{"compound": "Sr2ZnSbO6", "space_group": "R-3, rhombohedral", "method": "r²SCAN", "imaginary part of the interband dielectric function at 0.5 eV": 8.8, "imaginary part of the interband dielectric function at 0.75 eV": 6.2, "imaginary part of the interband dielectric function at 1 eV": 4.0, "imaginary part of the interband dielectric function at 1.25 eV": 2.4, "imaginary part of the interband dielectric function at 1.5 eV": 1.5, "imaginary part of the interband dielectric function at 2 eV": 0.70}